With PET-OMAD-S (machine-learned potential), we obtain for a neutral C self-interstitial (C_i) in HfZr3Al2C2 (No. 156) (pure-element reservoirs, 32-atom supercell) an E_f of 0.55 eV.
With PET-OMat-S (machine-learned potential), we obtain for Mg4La5Al (No. 123) a lowest optical-branch frequency at the BZ center (negative for an imaginary mode) of 43.15 1/cm.
Calculations on a neutral Bi vacancy (V_Bi) in CaCu2Bi2O4Se2 (No. 139) (supercell of 33 atoms) with DFT-r2SCAN yield a density of states within about 0.4 eV of the Fermi energy of 0.695 states/eV per atom.
With PBEsol+DMFT, we obtain for La5CoSn (P4/mmm) a largest lasting magnetic moment of any d shell in the paramagnetic regime of 0.282 Bohr magnetons and a largest instantaneous d-electron local moment of 1.509 Bohr magnetons.
With HSEsol, we obtain for Ba3Mg2Zn (No. 123) a density of states within about 0.2 eV of the Fermi energy of 0.710 states/eV per atom.
Calculations on neutral O at an interstitial site (O_i) in Cs3RbBr4 (No. 139) (supercell of 32 atoms) with DFT-PBEsol yield a computed largest energy gap near the Fermi level of 2.710 eV and a computed E_LUMO − E_HOMO of 2.710 eV.
Calculations on PdNiSi2 (No. 11) with DFT-PBEsol yield a bulk modulus K of 179 GPa.
With DFT (LDA), we obtain for B on the Ge site (B_Ge) in thortveitite-type indium germanate (substitution level 1/6) a computed E_LUMO − E_HOMO of 0.446 eV.
With HISS, we obtain for the (0001) facet of Sr3MnN3 (No. 176) (7.8-Å-thick slab) a maximum local spin moment of 1.900 Bohr magnetons.
With DFT-r2SCAN, we obtain for RbSc5Te2Se6 (No. 8) a reciprocal of the direction-averaged inverse hole effective mass of 0.314 m_0 and a ΔH_mix relative to RbSc5Te8 (C2/m) and RbSc5Se8 (C2/m) of 16.33 meV atom⁻¹.
With DFT-r2SCAN, we obtain for Cu on the Si site (Cu_Si) in La3PdAl3Si2 (No. 157) (substitution level 1/12) a density of states within about 0.4 eV of the Fermi energy of 0.472 states/eV per atom.
Calculations on the (100) facet of Mg4PtCu (No. 97) (12.8-Å-thick slab) with optB88-vdW (remark: doubtful) yield a density of states within about 0.2 eV of the Fermi energy of 0.325 states/eV per atom.